crystal  space group  method  formation energy per atom [eV atom⁻¹]
Ca2AgN  Cmcm, no. 63  r²SCAN  -0.7